1. Hg6S5Se (No. 25): HSE06 calculated smallest direct gap 0.224 eV